Compound & Space group & System & Functional & Surface formation energy [J m⁻²] \\
\hline
CaRh2B2 & Fddd & (010) surface, 4.6 Å film & r2SCAN+SOC & 1.73 \\